Computed values

formula, symmetry, system, functional, result
WMo2Cr, P4/mmm, "(110) surface, 8.7 Å film", DFT-r2SCAN, density of electronic states g(E) within roughly 0.2 eV on either side of the Fermi level 0.898 states/eV per atom
(110)-oriented TaNbW2 surface, P4/mmm, 11.3 Å film, DFT-PBEsol, density of electronic states g(E) within roughly 0.2 eV on either side of the Fermi level 0.779 states/eV per atom
Sr2Pt3Zn6, P-62m, "(10-10) surface, 20.0 Å film", DFT-r2SCAN, density of electronic states g(E) within roughly 0.2 eV on either side of the Fermi level 0.356 states/eV per atom
Cu2HfP2, P-3m1, -, r2SCAN+SOC, density of electronic states g(E) within roughly 0.2 eV on either side of the Fermi level 0.107 states/eV per atom
AlB2, -, "(10-11) film, about 10 Å thick, with Mn for the outermost Al", PBEsol+SOC, density of electronic states g(E) within roughly 0.2 eV on either side of the Fermi level 0.298 states/eV per atom; largest single-site spin moment (m_max) 3.038 Bohr magnetons; maximum absolute local orbital moment 0.007 Bohr magnetons
(010)-oriented Hf3Ti2TaN6 surface, C2/m, 14.0 Å film, DFT-HSE06, density of electronic states g(E) within roughly 0.2 eV on either side of the Fermi level 0.312 states/eV per atom
ScNbGe, -, "(001) film, about 7 Å thick (on the ordered crystal's own axes), with As for the outermost Sc", DFT-r2SCAN, density of electronic states g(E) within roughly 0.2 eV on either side of the Fermi level 0.286 states/eV per atom
(110)-oriented NbW4Mo surface, Amm2, 7.8 Å film, v2-sregTM, density of electronic states g(E) within roughly 0.2 eV on either side of the Fermi level 0.810 states/eV per atom
PdNi, -, "(11-20) film, about 8 Å thick, with Ru for the outermost Pd", DFT-HSE06, density of electronic states g(E) within roughly 0.2 eV on either side of the Fermi level 0.252 states/eV per atom; spin polarisation in the vicinity of the Fermi level -24.28 %; largest single-site spin moment (m_max) 2.248 Bohr magnetons
(010)-oriented In2AlF6 surface, C2/m, 14.5 Å film, SG4, density of electronic states g(E) within roughly 0.2 eV on either side of the Fermi level 0.058 states/eV per atom
(110)-oriented Nb8Rh surface, I4/mmm, 6.8 Å film, DFT-PBEsol, density of electronic states g(E) within roughly 0.2 eV on either side of the Fermi level 1.157 states/eV per atom
(100)-oriented Hf4GeSi surface, I422, 9.8 Å film, DFT-r2SCAN, density of electronic states g(E) within roughly 0.2 eV on either side of the Fermi level 0.642 states/eV per atom